r²SCAN+U gives Ce3PuO4Cl4 (space group P4mm, tetragonal) a formation energy of -3.43 eV/atom.
r²SCAN+rVV10 gives Ti3TeS8 (space group R-3m) a formation energy of -1.09 eV/atom.
r2SCAN predicts that Cs3NaCr2O8 (space group P-3m1, trigonal) has a formation energy of -2.14 eV/atom.
r2SCAN gives NaGaWO5 (space group C2/c, monoclinic) a formation energy of -2.23 eV/atom.
r2SCAN gives Ca2Mg15In2 (space group R-3m, rhombohedral) a formation energy of -0.08 eV/atom.
r2SCAN predicts that YSc3Mg2 (space group P4/mmm, tetragonal) has a formation energy of 0.00 eV/atom.
r²SCAN+rVV10 predicts that K2NpBr4Cl2 (space group C2/m, monoclinic) has a formation energy of -1.99 eV/atom.
r2SCAN predicts that Co6NiPt (space group C2/m, monoclinic) has a formation energy of -0.03 eV/atom.
r²SCAN+rVV10 predicts that Na3Cd2USe6 (space group C2/m, monoclinic) has a formation energy of -1.18 eV/atom.
r2SCAN predicts that La2YCu9 (space group R-3m) has a formation energy of -0.13 eV/atom.
r²SCAN+rVV10 predicts that Ta2VTe6 (space group C2/m, monoclinic) has a formation energy of -0.43 eV/atom.
r²SCAN+rVV10 predicts that Fr2MnS2 (space group Ibam, orthorhombic) has a formation energy of -1.30 eV/atom.